First-principles data

ordered GeSe0.25S0.75 (space group No. 2), Mo(i), ordered alloy
functional: DFT-HSE06
remark: a lower state may be missing; less sure for a partly filled d or f shell; a charge may not be stable; this method missed its lab check
transition level above valence band (+4/+3): 0.12 eV
transition level below conduction band (+4/+3): 1.52 eV
transition level above valence band (+3/+2): 0.31 eV
transition level below conduction band (+3/+2): 1.33 eV
transition level above valence band (-2/-4): 1.51 eV
transition level below conduction band (-2/-4): 0.13 eV

reaction Hf(CH3O)(MeCp)2(CH3)(g) + SiH3Cl(g) → HfSi(s) + 2 cyclo[C(CH2)CHCHCHCH](g) + HCHO(g) + 2 H2(g) + CH4(g) + HCl(g)
functional: optB88-vdW//rev-vdW-DF2
remark: this method missed its lab check, putting depositions too far uphill
electronic reaction energy: 5.92 eV
reaction free energy with each gas at 1 bar (200 °C): 2.21 eV
reaction free energy with each gas at 1 bar (300 °C): 1.55 eV
reaction free energy with each gas at 1 bar (400 °C): 0.88 eV

reaction Rh(Me-amd)(CO)2* → Rh(CH3NC(CH3)NCH2)(CO)2* + H* on Rh(111) precovered with 10.2 H per nm², 1.57 nm² cell, Me-amd: N,N'-dimethylacetamidinate
functional: harmonic transition-state theory on r2SCAN+rVV10//rev-vdW-DF2
remark: the same calculation in rev-vdW-DF2 missed its lab check on clean surfaces' barriers; the slab's lower magnetic state isn't used; may be too fast, as any rise to the separated fragments isn't counted
log10 of the reaction probability per collision from the gas (300 °C, if the layer doesn't block it): 0.0

Ti2AlC (space group P63/mmc), N migration by the interstitial mechanism
functional: DFT-r2SCAN
remark: not checked against measurements; reaching this path from the most stable site may cost more
migration barrier for diffusion in three dimensions (without zero-point energy): 3.65 eV
migration barrier for diffusion in three dimensions (with zero-point energy): 3.62 eV

ZrI(ad) → Zr(ad) + I(ad) on the Al-terminated D0₂₃ ZrAl3(110) slab
functional: harmonic transition-state theory on optB88-vdW//rev-vdW-DF2
remark: the same calculation in rev-vdW-DF2 missed its lab check on barriers
log10 of the forward rate constant in s⁻¹ (200 °C): 2.0
log10 of the forward rate constant in s⁻¹ (300 °C): 3.8
log10 of the forward rate constant in s⁻¹ (400 °C): 5.1
log10 of the backward rate constant in s⁻¹ (300 °C, per site at unit coverages): 9.6

wurtzite AlN, Cr(Al), within the relaxation time approximation at 300 K, 1 × 10^20 defects per cm^3, each with charge -1 and 4 unpaired electrons, no scattering by free carriers
functional: HSE06 (partly with r2SCAN force constants) + T-matrix and Boltzmann transport
remark: the same calculation in r2SCAN missed its lab check on dopants that give free carriers; the defect's scattering is probably a little low; leaves out scattering by the defect's spin or reorientation
phonon frequency (below which 50% of the heat is carried): 4.2 THz
phonon mean free path (below which 50% of the heat is carried): 120 nm

reaction Co(tmeda)Cl2* → Co(CH3N(CH2)CH2CH2N(CH3)CH3)Cl2* + H* on Si-terminated CoSi2(111) precovered with 6.1 I per nm², 1.49 nm² cell, tmeda: tetramethylethylenediamine
functional: harmonic transition-state theory on r2SCAN+rVV10//rev-vdW-DF2
remark: the same calculation in rev-vdW-DF2 missed its lab check on clean surfaces' barriers; an adsorbed state may be short-lived; the layer rearranges into a higher form than its reference, and a lower one may exist; the search may have missed a lower arrangement of the layer; the barrier may be too low, as DFT didn't follow the whole path; may be too fast, as any rise to the separated fragments isn't counted
log10 of the forward rate constant in s⁻¹ (200 °C): 8.2
log10 of the forward rate constant in s⁻¹ (300 °C): 9.0
log10 of the forward rate constant in s⁻¹ (400 °C): 9.6

diamond(111) with one H on each top C atom, etch step (*C)3CH + HF(g) → (*C)2CHF + *CH (HF breaking the C-C back bond), 0.88 nm² supercell
functional: RPBE//r2SCAN+rVV10
remark: not checked against measurements
adsorption energy before reaction (negative if bound): 0.03 eV
reaction energy (from the separated reactants to the product): 5.56 eV

hydroxylated monoclinic HfO2(-111), with 2.3 terminal OH and 2.3 bridging OH per nm², C atom (in C16H40N4Ta; bonded to N and 3 C) of reacted Ta(NtBu)(NEt2)3 (turned into C16H40N4Ta (with H from the slab, on O)), coverage 0.57 per nm²
functional: r2SCAN ΔSCF on r2SCAN+rVV10 geometries
remark: not checked against measurements; other products may be lower
core-level C 1s binding-energy shift (relative to C bonded to N and 3 C in gaseous Ta(NtBu)(NEt2)3): -0.07 eV
initial-state part of the C 1s shift (relative to C bonded to N and 3 C in gaseous Ta(NtBu)(NEt2)3): 0.60 eV
final-state (screening) part of the C 1s shift (relative to C bonded to N and 3 C in gaseous Ta(NtBu)(NEt2)3): -0.67 eV

the reaction Al(C2H5)2Cl* → Al(C2H5)2* + Cl* on Al/Ru-terminated RuAl(110)
functional: harmonic transition-state theory on r2SCAN+rVV10//rev-vdW-DF2
remark: the same calculation in rev-vdW-DF2 missed its lab check on barriers; the slab's lower magnetic state isn't used
log10 of the forward rate constant in s⁻¹ (200 °C): 9.8
log10 of the forward rate constant in s⁻¹ (300 °C): 10.4
log10 of the forward rate constant in s⁻¹ (400 °C): 10.9
log10 of the backward rate constant in s⁻¹ (300 °C, per site at unit coverages): 11.1
log10 of the reaction probability per collision from the gas (300 °C): 0.0

an extra Mg atom in amorphous W39Si23N38, relaxed from the largest voids, mean over sites
functional: PBEsol on r2SCAN geometries
remark: not checked against measurements; a learned potential made the glass; the glass settled further at some sites
solution energy (against bulk Mg): -1.22 eV

one C atom + pristine 1L-WSe2 (1H phase, no substrate)
functional: RPBE-D3(0) on r2SCAN+rVV10 geometries
remark: barely checked against measurements; a lower state that displaces an atom of the sheet isn't counted
binding energy (at its deepest site, against the free atom, positive if bound): 3.87 eV